compound	space group	system	theory	remark	Fermi-contact hyperfine coupling a for silicon-29 [MHz]	axial component b of the ²⁹Si hyperfine tensor (A∥ = a + 2b) [MHz]
4H-SiC	-	Si_C-V_C complex, 4H polytype, charge -1, spin 1/2, on the quasi-cubic site of C and the quasi-cubic site of C, about C1 symmetry, nucleus: Si with 4 C at 1.89 to 1.90 Å, 6.07 Å from the atom with the most spin	DD-PBE0 on HSE06 geometries	the isotropic part lacks core polarization	-21.9	-2.95
sinoite (Si2N2O)	-	Al_Si-V_N complex, charge -1, spin 1/2, about C1 symmetry, nucleus: Si with 1 O at 1.63 Å and 3 N at 1.70 to 1.73 Å, 2.95 Å from the atom with the most spin	DFT-HSE06	the isotropic part lacks core polarization	-29.8	-2.12
Si	-	Zn_Si-Cu_i complex, charge 0, spin 1/2, about Cs symmetry, nucleus: Si with 3 Si at 2.34 to 2.36 Å, 1 Zn at 2.42 Å and 1 Cu at 2.64 Å, 3.93 Å from the atom with the most spin	PBEsol on HSE06 geometries	rough, as it's sensitive to the k-mesh; the isotropic part lacks core polarization	5.43	-1.08
β-Si3N4	-	Y_Si center, charge -2, spin 1/2, about Cs symmetry, nucleus: Si with 4 N at 1.71 to 1.74 Å, 4.63 Å from the atom with the most spin	r2SCAN on HSE06 geometries	this charge is never the stable one; the isotropic part lacks core polarization	-107	-5.18
α-quartz SiO2	-	Ge_Si-O_i complex, charge +1, spin 1/2, about C1 symmetry, nucleus: Si with 4 O at 1.60 to 1.63 Å, 4.71 Å from the atom with the most spin	r2SCAN on HSE06 geometries	the isotropic part lacks core polarization	-0.34	-0.30
zinc-blende SiGe	F-43m	V_Ge-F_i complex, an ordered alloy, charge -1, spin 1, about Cs symmetry, nucleus: Si with 4 Ge at 2.40 to 2.42 Å, 2.42 Å from the atom with the most spin, mean of 2 alike, the higher in isotropic coupling's size of 2 such	DD-PBE0 on HSE06 geometries	the isotropic part lacks core polarization	-11.5	-2.66
ZnO	-	Si_Zn-V_Zn complex, charge +2, spin 1, about Cs symmetry, nucleus: Si with 4 O at 1.62 to 1.68 Å, part of the defect, 4.85 Å from the atom with the most spin	PBEsol on HSE06 geometries	the isotropic part lacks core polarization	0.24	-0.06
tetragonal HfSiO4	I41/amd	V_Si center, charge -2, spin 1, about C2 symmetry, nucleus: Si with 4 O at 1.62 to 1.63 Å, 3.4 Å from the atom with the most spin, mean of 2 alike	r2SCAN on HSE06 geometries	this charge is never the stable one; the isotropic part lacks core polarization	0.21	-0.24